DFT results

r2SCAN predicts that interstitial N in monoclinic HfO2 (P21/c) (charge -1, on the O site with 3 Hf at 2.04 to 2.14 Å, atom: N with 1 O at 1.51 Å and 3 Hf at 2.09 to 2.15 Å, part of the defect) has a ground-state Bader charge of N of -0.90 e.

r2SCAN on r2SCAN+rVV10 geometries gives an N atom (bonded to N) of gaseous nitrous oxide (N2O) (isolated gas-phase molecule) a Bader charge on N in the ground state of 0.37 e and a Q_Bader of N (final state, incl. core-hole charge) of -0.07 e.

r2SCAN on r2SCAN+rVV10 geometries predicts that an N atom (in C8H23N4Zr; bonded to 2 C and Zr) of reacted Zr(NMe2)4 (split into C8H23N4Zr (on W) and H (on W)) on bare W(110) (coverage 0.88 per nm²) (remark: other products may be lower) has a Bader charge on N in the ground state of -1.28 e.

r2SCAN on r2SCAN+rVV10 geometries predicts that an N atom (bonded to 2 C and Hf, and to Mg of the surface; N-C 1.46 Å, N-Hf 2.07 Å, N-surface Mg 2.42 Å) of intact adsorbed Hf(NMe2)4 on clean (100) surface of MgO (adsorption density 0.71 nm⁻²) has a Bader charge on N in the ground state of -1.32 e, a Q_Bader of N (final state, incl. core-hole charge) of -1.21 e and a core-hole-induced increase in the adsorbate's Bader electron count (overestimates CT) of 0.14.

r2SCAN on r2SCAN+rVV10 geometries predicts that a surface N atom (bonded to H and Si, and to Hf of the adsorbate; accepting an H bond from N; 0.1 Å above the adsorbate-free surface's top heavy atom) beside the adsorbed product of the step N-Hf(NH2)(NEtMe)2* + NH3 → N-Hf(NH2)2(NEtMe)* + HNEtMe (earlier: Hf(NEtMe)4 binds at N-H and loses NEtMe as HNEtMe, then NH3 replaces the grafted group's NEtMe with NH2, releasing HNEtMe) on β-Si3N4(0001) with 6.0 NH2 and 6.0 NH per nm² (coverage 0.67 per nm²) (remark: the product may have lower forms) has a Bader charge on N in the ground state of -1.80 e and a Q_Bader of N (final state, incl. core-hole charge) of -1.48 e.

r2SCAN predicts that C on Ge's site next to N on Ge's site in diamond-cubic Ge (Fd-3m) (at the measured lattice, charge -3, atom: N with 1 C at 1.24 Å and 1 Ge at 1.87 Å, part of the defect) has a ground-state Bader charge of N of -1.44 e.

r2SCAN on r2SCAN+rVV10 geometries predicts that a surface N atom (bonded to 3 H and Al; donating an H bond to F, donating an H bond to N; 0.1 Å above the adsorbate-free surface's top heavy atom) beside the adsorbed product of the step N-H* + WF6 → N-WF5* + HF on (10-10) surface of AlN with one NH2 group bound to each outermost aluminum atom and one hydrogen atom to each outermost nitrogen atom (adsorption density 1.08 nm⁻²) (remark: the product may have lower forms) has a Bader charge on N in the ground state of -1.50 e and a Q_Bader of N (final state, incl. core-hole charge) of -1.43 e.

r2SCAN on r2SCAN+rVV10 geometries gives an N atom (in C9H24HfN3O3; bonded to 2 C and Hf; one of 3 alike) of the adsorbed product of the step O-Hf(NEtMe)3* + O3 → O-Hf(NEtMe)2(NMeCHMe-OOOH)* (earlier: Hf(NEtMe)4 binds at O-H and loses NEtMe as HNEtMe) on α-cristobalite SiO2(101) with 4.9 single silanols per nm² (coverage 0.61 per nm²) (remark: the product may have lower forms) a Bader charge on N in the ground state of -1.29 e, a Q_Bader of N (final state, incl. core-hole charge) of -1.20 e, a core-hole-induced increase in the adsorbate's Bader electron count (overestimates CT) of 0.11 and a spread of initial-state N 1s binding-energy shifts over like sites (maximum minus minimum) of 0.37 eV.

r2SCAN gives substitutional W on the Ga site (WGa) in wurtzite gallium nitride (#186) (charge +3, atom: N with 1 W at 1.88 Å and 3 Ga at 2.08 Å, 1.9 Å from the defect) a ground-state Bader charge of N of -1.48 e and a change in N Bader charge relative to the perfect crystal of 0.13 e.

r2SCAN on r2SCAN+rVV10 geometries gives an N atom (bonded to 2 H and N) of intact adsorbed N2H4 on clean α-Al2O3(0001) slab (adsorption density 0.73 nm⁻²) a Bader charge on N in the ground state of -0.76 e, a Q_Bader of N (final state, incl. core-hole charge) of -0.87 e and a core-hole-induced increase in the adsorbate's Bader electron count (overestimates CT) of 0.13.

r2SCAN on r2SCAN+rVV10 geometries gives an N atom (in C7H11HfN; bonded to 2 C and Hf, and to Zr of the surface) of the adsorbed product of the step O-H* + O-Hf(C5H5)(NMe2)2* → (O)2Hf(C5H5)(NMe2)* + HNMe2 (earlier: HfCp(NMe2)3 binds at O-H and loses NMe2 as HNMe2) on monoclinic ZrO2(-111) hydroxylated to 4.5 bridged OH groups/nm² (adsorption density 0.75 nm⁻²) (remark: the product may have lower forms) a Bader charge on N in the ground state of -1.29 e, a Q_Bader of N (final state, incl. core-hole charge) of -1.20 e and a core-hole-induced increase in the adsorbate's Bader electron count (overestimates CT) of 0.22.

r2SCAN on r2SCAN+rVV10 geometries gives an N atom (in C2H6N; bonded to 2 C, and to Si of the surface) of reacted Sn(NMe2)4 (split into C6H18N3Sn (on Si) and C2H6N (on Si)) on adsorbate-free Si(100) with buckled Si-Si dimers in a p(2×2) arrangement (adsorption density 0.85 nm⁻²) (remark: other products may be lower) a Bader charge on N in the ground state of -1.57 e, a Q_Bader of N (final state, incl. core-hole charge) of -1.35 e and a core-hole-induced increase in the adsorbate's Bader electron count (overestimates CT) of 0.22.

r2SCAN on r2SCAN+rVV10 geometries predicts that an N atom (bonded to 2 C and Ta, and to Ir of the surface; one of 3 alike) of intact adsorbed Ta(NMe2)5 on pristine iridium (111) substrate (adsorption density 0.98 nm⁻²) (remark: partly dissociated, with a bond stretched by over 18%) has a Bader charge on N in the ground state of -1.14 e, a Q_Bader of N (final state, incl. core-hole charge) of -1.15 e, a core-hole-induced increase in the adsorbate's Bader electron count (overestimates CT) of 0.72 and a spread of initial-state N 1s binding-energy shifts over like sites (maximum minus minimum) of 0.34 eV.

r2SCAN predicts that a pair made of H at an interstitial site and a N-site vacancy (H_i–V_N) in sinoite (disilicon dinitride oxide) (defect charge of -2) has a Bader charge of one N atom 2.7 Å from the defect center of -2.32 e, a Bader charge of one Si atom 2.8 Å from the defect center of 3.12 e, a Bader charge of one N atom 3.0 Å from the defect center of -2.25 e, a Bader charge of one O atom 3.1 Å from the defect center of -1.64 e, a 2-atom average of the N net atomic charge (Bader) at 3.3 Å from the defect center of -2.30 e and a Bader charge of one O atom 3.3 Å from the defect center of -1.66 e.

r2SCAN on r2SCAN+rVV10 geometries gives an N atom (bonded to 2 C and Si, and to Al of the surface) of intact adsorbed SiH3(NEt2) on clean (110) surface of NiAl (adsorption density 1.08 nm⁻²) a Bader charge on N in the ground state of -1.59 e, a Q_Bader of N (final state, incl. core-hole charge) of -1.37 e and a core-hole-induced increase in the adsorbate's Bader electron count (overestimates CT) of 0.60.

r2SCAN predicts that interstitial N at the I1 stacking fault on (0001) in Ru (P63/mmc) has a Bader charge of N at the lowest-energy site in the fault of -1.12 e, a nearest-neighbour distance of N at the lowest-energy site in the fault of 1.965 Å, a net atomic charge of N from Bader analysis, far from the fault of -1.13 e, a nearest-neighbor distance of N far from the fault of 2.006 Å and a relaxation volume far from the fault of 8.0 Å³.

r2SCAN on r2SCAN+rVV10 geometries gives an N atom (bonded to H and 2 C, and to Al of the surface) of intact adsorbed pyrrole on clean (110) surface of RuAl (adsorption density 1.00 nm⁻²) a Bader charge on N in the ground state of -1.32 e, a Q_Bader of N (final state, incl. core-hole charge) of -1.26 e and a core-hole-induced increase in the adsorbate's Bader electron count (overestimates CT) of 0.66.

r2SCAN on r2SCAN+rVV10 geometries predicts that an N atom (bonded to 2 C and Zr) of intact adsorbed Zr(NEtMe)4 on CoSi2(111) without adsorbates, its outer trilayer consisting of one Co plane between two Si planes (adsorption density 0.91 nm⁻²) (remark: the hole is probably overscreened in this small cell) has a Q_Bader of N (final state, incl. core-hole charge) of -1.19 e and a core-hole-induced increase in the adsorbate's Bader electron count (overestimates CT) of 0.70.

r2SCAN on r2SCAN+rVV10 geometries gives an N atom (in C8H24N4Ta; bonded to 2 C and Ta; one of 3 alike) of reacted Ta(NMe2)5 (split into C8H24N4Ta (on Mo and O) and C2H6N (on Mo)) on Mo(110) with one threefold-site O atom per two top-layer Mo atoms (2×1 periodicity) (adsorption density 0.89 nm⁻²) (remark: other products may be lower) a Bader charge on N in the ground state of -1.23 e and a spread of initial-state N 1s binding-energy shifts over like sites (maximum minus minimum) of 0.22 eV.

r2SCAN on r2SCAN+rVV10 geometries predicts that a surface N atom (bonded to 5 W; level with the surface's top heavy atom; one of 8 alike) of bare tetragonal W2N(001), of the β-Mo2N type (remark: the surface is metastable, as it has a lower form) has a Bader charge on N in the ground state of -1.59 e and a Q_Bader of N (final state, incl. core-hole charge) of -1.37 e.

r2SCAN on r2SCAN+rVV10 geometries gives an N atom (in C2H6N; bonded to 2 C, and to Ti of the surface) of the adsorbed product of the step SiMe3(NMe2) → SiMe3* + NMe2* on bare rutile TiO2(110) (coverage 0.87 per nm²) (remark: the product may have lower forms) a Bader charge on N in the ground state of -1.19 e, a Q_Bader of N (final state, incl. core-hole charge) of -1.17 e and a core-hole-induced increase in the adsorbate's Bader electron count (overestimates CT) of 0.46.